First-principles data

With PBEsol, we obtain for a (01-12)-oriented surface of Ta$_{9}$C$_{5}$ [R-3m] a surface energy γ of 3.0 J/m².

Calculations on a (321)-oriented surface of cubic Th3P4-type Ti$_{3}$N$_{4}$ with r2SCAN yield a surface energy γ of 1.6 J/m².

Calculations on the (21-31) surface of TaAs [P-6m2] with r²SCAN+rVV10 yield a surface energy γ of 2.2 J/m².

Calculations on the (011) surface of Ag2Mg5Cd3I18 [P1] with r²SCAN+rVV10 yield a surface energy γ of 0.2 J/m².